Computed values

Formula & Space group & System & Functional & Remark & Result \\
\hline
a-In-Ga-O (cation ratio In:Ga = 1:1) & - & In atom (bonded to 4 O; 3.78 Å from the defect) at an O vacancy holding two H (charge 0; as two H on metals; the missing O was bonded to 3 In and 1 Ga; nearest metals In at 1.9 Å, In at 2.1 Å, Ga at 2.4 Å, In at 2.5 Å and In at 3.9 Å) & HSE06 on r2SCAN geometries & such values missed their lab check, which had only other elements; a learned potential made the glass & ¹¹⁵In quadrupole coupling C_Q (eQV_zz/h) 413 MHz \\
h-BN & P63/mmc, hexagonal & interstitial hydrogen adjacent to a boron vacancy, at the measured lattice, charge -2, atom: N with 2 B at 1.38 Å, 1.5 Å from the defect & HSE06 ΔSCF on r2SCAN geometries & such values missed their lab check & N 1s core-level shift relative to the perfect crystal -4.52 eV \\
antipolar orthorhombic (Pbca) HfO2 with La on 6.25% of the cation sites and compensating vacancies on 1.56% of the O sites & - & clamped to the polar phase's (001) plane at -1% biaxial strain, in its own lowest orientation, one quasi-random Hf30La2O63 cell & HSE06 on r2SCAN+rVV10 geometries & not checked against measurements & calculated bandgap energy (counting any defect levels) 5.17 eV \\
silicon dangling bond back-bonded to three silicon atoms near the interface of HfO2 with Si(001) & - & 0.6 Å into the Si from interface 1, the upper (001) face of Si against HfO2, total charge 0, reaction: Si-H + H2O → Si-OH + H2 & HISS + transition-state theory with a kT/h prefactor & one path at one site in one model; an end point may not be fully relaxed; not checked against measurements & log₁₀ of the forward reaction rate (s⁻¹) including zero-point energy at 125 °C -11.6; log₁₀ of the forward reaction rate (s⁻¹) including zero-point energy at 400 °C -1.4; log10 of the ZPE-corrected reverse rate constant in s⁻¹ at 125 °C -10.1; log10 of the ZPE-corrected reverse rate constant in s⁻¹ at 400 °C -0.5 \\